Computed values

ReMn2Sn (space group Fm-3m) by PET-OMat-S (machine-learned potential) → lowest optical-branch frequency at the BZ center (negative for an imaginary mode) 80.49 cm⁻¹
YGa5N6 (space group P2/m) by PET-OMAD-S (machine-learned potential) → lowest optical-branch frequency at the BZ center (negative for an imaginary mode) -53.53 cm⁻¹
sulvanite-type copper tantalum sulfide, same cell size and shape as Cu3TaSe4 by PET-OMAD-S (machine-learned potential) → lowest optical-branch frequency at the BZ center (negative for an imaginary mode) 84.41 cm⁻¹
HfZr2TiO8 (space group I-42m), biaxial ε∥ = -2%, (110) plane by DFT (r2SCAN) → lowest optical-branch frequency at the BZ center (negative for an imaginary mode) 83.16 cm⁻¹
MgCd5S3Se3 (space group Pm) by MACE-MPA-0 (machine-learned potential) → lowest optical-branch frequency at the BZ center (negative for an imaginary mode) 32.24 cm⁻¹
Pr2VCrO6 (space group P4/mmm) by SevenNet-0 (machine-learned potential) → lowest optical-branch frequency at the BZ center (negative for an imaginary mode) -103.2 cm⁻¹
Ag2Cu3Al3 (space group C2/m) by EAM (force field) → lowest optical-branch frequency at the BZ center (negative for an imaginary mode) -44.58 cm⁻¹
Hf2Ag (space group I4/mmm), at 1.5 GPa by rev-vdW-DF2 → lowest optical-branch frequency at the BZ center (negative for an imaginary mode) 110.2 cm⁻¹